r2SCAN on r2SCAN+rVV10 geometries gives a surface Hf atom (bonded to 5 O; 1.6 Å below the adsorbate-free surface's top heavy atom) beside the adsorbed product of the step O-H* + (O)2Hf(NEtMe)2* → (O)3Hf(NEtMe)* + HNEtMe (earlier: Hf(NEtMe)4 binds at O-H and loses NEtMe as HNEtMe, then the grafted group loses NEtMe as HNEtMe to another O-H) on (-111)-oriented monoclinic HfO2 after surface hydroxylation (2.3 × 10¹⁴ terminal and 2.3 × 10¹⁴ bridging OH groups/cm²) (adsorbed at an areal density of 0.76/nm²) (remark: the product may have lower forms) a net Bader charge of the hafnium atom in the ground state of 2.57 e and a net Bader charge of the core-ionized hafnium atom, core-hole charge included of 2.71 e.